Computed values

PBEsol predicts that Fe2Sc [Fd-3m] has a shear modulus of 73 GPa and a Young's modulus of 189 GPa. r²SCAN+U gives MoYBa2O6 [C2/m] a density of 6.20 g/cm³ and an energy above competing phases of -26 meV/atom. r2SCAN gives Y2Mo3O12 [R-3c] a density of 2.95 g/cm³, an energy above competing phases of 9 meV/atom and a cohesive energy of 6.20 eV/atom. Experiment gives Y2Mo3O12 (tetragonal, P-421m) a density of 4.79 g/cm³. r2SCAN predicts that In2GaAlP4 [P-42c] has a density of 4.09 g/cm³, an energy above competing phases of 14 meV/atom and a cohesive energy of 3.59 eV/atom. r²SCAN+rVV10 predicts that MgRbAs(001) surface [P4/nmm] has a semilocal ionisation energy of 1.77 eV and a semilocal electron affinity of -0.15 eV. r²SCANh gives a neutral vacancy on the Se sublattice (VSe) in Mo6LiNa3Se8 [P-1] (selenium-rich environment) a formation energy of 3.58 eV. HSEsol predicts that Zn8Cu16Si7PoTe32 [P-42m] has a volume of 26.4 Å³ per atom. r2SCAN gives the (10-10) surface of CrAs [P63/mmc] an adsorption energy of NH2 by r2SCAN of -1.50 eV. r²SCAN+U predicts that HfMnO3(10-17) surface [R-3] has a surface energy of 0.93 J/m². HSE06 predicts that Ga2Cu2Si3P4S4 [P-4] has a calculated least direct gap of 2.09 eV, a density of 3.50 g/cm³ and an energy above competing phases of 44 meV/atom. r2SCAN predicts that Pt5Mg3B(11-21) surface [P63/mcm] has a surface energy of 1.17 J/m². r2SCAN predicts that ZnNiAs [P4/nmm] has a volume of 14.3 Å³ per atom. HSE06 predicts that Cd(NH3)4C2O4 [P-1] has a calculated least direct gap of 5.06 eV and a calculated band gap with spin-orbit coupling of 4.84 eV. r2SCAN gives Ti10Au3N9 [P-3m1] a magnetic moment of 0.00 μB per atom. r²SCAN+U predicts that TiMn5Ca6O18 [P21/c] has a formation energy of -2.70 eV per atom. PBEsol, at the ground state's structure gives Ca3Al2Hf2SiO12 [I-42d] an estimated depth of Ce³⁺'s 5d level below the conduction band of 0.80 eV. r2SCAN gives AuCuBa [P63/mmc] a volume of 26.5 Å³ per atom. r2SCAN gives Ca3SnC4N8 [R3m] a formation energy of -0.71 eV per atom. r2SCAN predicts that La5NSe4(001) surface [I4/m] has a work function of 2.33 eV. r²SCAN+rVV10 gives GaRbGe4Se10 [Pc] a calculated band gap of 1.11 eV. RPBE predicts that Au2PdCs2(001) surface [Immm] (remark: relaxed again to a c axis 9% longer than its try's) has an adsorption energy of H by RPBE of -0.03 eV. r²SCAN+rVV10 gives Au2La8CsGe2As5Te2 [R3m] a magnetic moment of 0.00 μB per atom. r²SCAN+rVV10 gives Nd4Te3 [I-43d] an elongation of the equilibrium shape of 1, a flatness of the equilibrium shape of 1, a mean surface energy of the equilibrium shape of 0.98 J/m², a formation energy of a 5 nm particle of -1.228 eV per atom, a sphericity of the equilibrium shape of 0.98 and a share of the equilibrium shape on {100} of 1 %. HSE06 gives TiHgO3 [R3c] a calculated least direct gap of 2.79 eV. r2SCAN predicts that TcGa15ON15 [Cm] has a formation energy of -0.58 eV per atom. r2SCAN gives Co3Y2Si6 [P-3m1] a bulk modulus of 144 GPa. HSEsol gives TlDy15O25 [P1] (remark: 4f moments left out) a magnetic moment of 0.00 μB per atom. HSE06 gives AgAl5S8 [Pmma] a calculated band gap of 2.49 eV. r²SCAN+rVV10 gives YHoLi2Te4(01-13) surface [P3m1] a surface energy of 0.50 J/m². HSE06 predicts that CaAl2O4 [P21/m] has a calculated band gap of 6.91 eV. HSE06 gives BiAl7Ga7CuAs16 [C2] a density of 4.78 g/cm³. r2SCAN predicts that TaGaBa2O6 [Fm-3m] has a formation energy of -3.01 eV per atom.